DFT results

SnO2 (tin dioxide), Sb(Sn) center in a sheet, 1 in every 12 substituted by HSE06 → calculated widest gap near the Fermi level 3.551 eV, net spin moment of the cell 1 μB, largest spin moment on one atom 0.098 μB
Ca-Ir-Al compound Ca2Ir2Al3 (space group C2/m) by PBEsol → density of states within about 0.4 eV of the Fermi level 0.468 states/eV per atom
Ca2PbBr6 (calcium lead bromide), v(Ca)^× center in a sheet, supercell of 27 atoms by LDA → electron affinity 6.74 eV
Y-Pd-Zn-Cd compound Y3Pd3Zn2Cd (space group Amm2) by PET-MAD-S 1.6 (machine-learned potential) → bulk modulus 83 GPa
Cu2LuLaO2Se2 (space group P4mm), Cl(O) center, 1 in every 8 substituted by r2SCAN (remark: doubtful) → substitution energy 5.14 eV
rutile VO2 (space group P42/mnm) by PBEsol+DMFT → largest lasting moment of a d shell in the paramagnet 0.656 μB, largest instantaneous moment of a d shell 1.573 μB, mass enhancement of the quasiparticles 2.038
TiMo2TaSi4 (titanium molybdenum tantalum silicide) (space group Pmm2), W(Mo) center (next to 2 Mo, 6 Si and 4 Ta), 1 in every 8 substituted by OFR2 (remark: doubtful: it includes the strain energy of another functional's geometry) → substitution energy 0.37 eV
SrCaSiO4 (calcium strontium orthosilicate) (space group P21/m), v(Si)^× center, 28-atom supercell, referenced to the pure elements by MACE-MPA-0+D3(BJ) (machine-learned potential) → defect formation energy 11.47 eV
Ag-Zn-Al compound Ag3Zn3Al2 (space group C2/m), (010) surface, 11.4 Å thick film by SCAN+rVV10 (remark: doubtful: it includes the strain energy of another functional's geometry) → surface energy 1.05 J/m2
Al2Ga6As7Sb (space group Cm) by PET-OMAD-S (machine-learned potential) → elastic Debye temperature 308.5 K
scheelite-type YVO4 (space group I41/a), Fe substituting for V, 1 in 4 by M06-2X → calculated widest gap near the Fermi level 4.616 eV, calculated gap between filled and empty levels 4.616 eV, net spin moment of the cell 3 μB, largest spin moment on one atom 3.263 μB; vs lab value: undoped YVO4 (I41/amd): band gap = 3.7 eV (host lattice of activated phosphor)
SiP, As substituting for Si in a sheet, 1 in 32 by HSE06 → work function 4.60 eV
SrSnO3 (strontium stannate) (space group Imma), K(Sr) center, 1 in every 6 substituted by r2SCAN → substitution energy 4.99 eV
Sr-Mg-Cu-Sn compound SrMg2Cu2Sn2 (space group R-3m), (11-20) surface, 11.2 Å thick film by HSE06 → density of states within about 0.2 eV of the Fermi level 0.190 states/eV per atom
Sc2Ti2Sn2O (scandium titanium tin oxide) (space group I4/mmm), (100) surface, 6.2 Å thick film by r2SCAN → work function 3.73 eV
Ca2TeF2 (space group I4/mmm), Na substituting for Ca, 1 in 10 by r2SCAN → substitution energy 2.31 eV